First-principles data

Formula, Symmetry, Case, Functional, Remark, Net spin moment of the cell [μB], Largest spin moment on one atom [μB]
Ti3HfO8, C222, "Nb-on-Ti substitution (site 1 of 2), 1-in-9 replacement", PBEsol, doubtful, 0.333, 0.043
AlGa2InO6, R3, "Zn-on-In substitution, 1-in-4 replacement", PBE+D3, "doubtful: a missing or small moment may come from starting with too little spin, or none", 0.000, 0.000